First-principles data

crystal & symmetry & theory & electron effective mass [electron masses] \\
\hline
PbHgMnCl$_{6}$ & P$\bar{3}$1c, #163 & r²SCAN+U+rVV10 & 1.70 \\
TlMnSn$_{2}$Cl$_{8}$ & P$\bar{1}$, #2 & r²SCAN+U+rVV10 & 1.70 \\
K$_{6}$CoSe$_{4}$ & P6$_{3}$mc, #186 & r²SCAN+rVV10 & 3.30 \\
Ba$_{3}$WN$_{4}$ & Pbca, #61 & r²SCAN & 1.00 \\
Na$_{2}$HfSe$_{3}$ & C2/m, #12 & r²SCAN & 0.77 \\
weberite-type Sm$_{3}$TaO$_{7}$ & C222$_{1}$, #20 & r²SCAN & 1.60 \\
AgGa(SeO$_{4}$)$_{2}$ & P$\bar{3}$, #147 & r²SCAN & 0.44 \\
Li$_{3}$Mg$_{2}$IrO$_{6}$ & C2/m, #12 & r²SCAN & 3.00 \\
Ba2SrGa2As4 & C2/m & r²SCAN+rVV10 & 0.28 \\
chalcopyrite MgSnP$_{2}$ & - & r²SCAN & 0.19 \\
C$_{7}$H$_{5}$BF$_{2}$O$_{3}$ & P2$_{1}$/c, #14 & r²SCAN+rVV10 & 5.90 \\
Rb2NaPu3O12 & R-3m, no. 166 & r²SCAN & 2.10 \\